Simulation summary

Calculations on Ba2 Ca1 Sr3 in Amm2, No. 38 with DFT (PBEsol) yield a mean interatomic distance between strontium and its 12 nearest neighbouring atoms of 4.191 angstrom.